| formula | system | functional | remark | net Ir gain per ALD cycle at a substrate temperature of 200 °C [atoms/nm²] |
|---|---|---|---|---|
| thermal ALD of Ir on Ir(111) from IrCp(CO)2, then chd | doses: 10 Pa for 2 s then 100 Pa for 10 s, with 5 s purges, chd: 1,3-cyclohexadiene | a mean-field microkinetic model on rev-vdW-DF2 (worse than guessing on published processes) | this model missed its lab check; the precursor already loosens a ligand as it lands; the model has no sink for the precursor's carbon, so any that stays limits growth; no growth of Ir; that may be false, as this functional puts deposition too far uphill | 0.00 |